Simulation summary

Compound; System; Method; Remark; Bader charge of C (ground state) [e]; Bader charge of C (with the core hole, counting its charge) [e]; Adsorbate's gain of Bader electrons with the core hole (which overstates the charge transfer); Range of the initial-state C 1s shifts over the like atoms (highest less lowest) [eV]
amorphous SiO2 with 4.1 OH per nm²; "C atom (in a molecule with no bond to the surface; bonded to H, 2 C and Mo; one of 12 alike) of intact adsorbed Mo(C6H6)2, coverage 0.69 per nm²"; r²SCAN on r²SCAN+rVV10 geometries; "one small patch, and a learned potential made the glass; the surface is metastable, as it has a lower form"; -0.05; -1.27; 0.06; 0.16